DFT results

a-InGaO (In:Ga = 1:2), Ga atom (bonded to 4 O at 1.84 to 1.88 Å) (the higher in coupling of 2 such), quenched, defect-free, sample ID 8 by LAK on r2SCAN geometries (remark: such values missed their lab check; a learned potential made the glass) => C_Q (e²qQ/h) of ⁷¹Ga 7.3 MHz
a-InGaO (In:Ga = 1:5), Ga atom (bonded to 5 O; 3.81 Å from the defect) at interstitial H (charge -1; as H on metal; nearest metals Ga at 1.5 Å, Ga at 2.7 Å, Ga at 2.8 Å, Ga at 2.9 Å and Ga at 3.1 Å) by HSE06 on r2SCAN geometries (remark: such values missed their lab check; a learned potential made the glass; usually not the lowest form at this charge; the sign means little, as η is near 1) => C_Q (e²qQ/h) of ⁷¹Ga 11.3 MHz
amorphous Ga-Zn oxide (Ga:Zn = 1:2), Ga atom (bonded to 4 O; 2.67 Å from the defect) at interstitial H (charge -1; as H on metal; nearest metals Zn at 1.6 Å, Zn at 1.7 Å, Ga at 2.7 Å, Zn at 3.0 Å and Ga at 3.5 Å) by LAK on r2SCAN geometries (remark: such values missed their lab check; a learned potential made the glass; usually not the lowest form at this charge; includes a lasting rearrangement of the glass) => C_Q (e²qQ/h) of ⁷¹Ga 18.9 MHz
a-InGaO (In:Ga = 3:1), Ga atom (neighbours O at 1.89, 1.89, 1.92 and 2.00 Å; H at 1.81 Å; nearest metal In at 3.11 Å; 1.81 Å from the defect) at an O vacancy holding one H (charge +1; as H on metal; the missing O was bonded to 3 In and 1 Ga; nearest metals Ga at 2.0 Å, In at 2.1 Å, In at 2.2 Å, In at 2.4 Å and In at 3.6 Å) by LAK on r2SCAN geometries (remark: such values missed their lab check; a learned potential made the glass) => C_Q (e²qQ/h) of ⁷¹Ga 16.9 MHz, quadrupolar asymmetry 0.53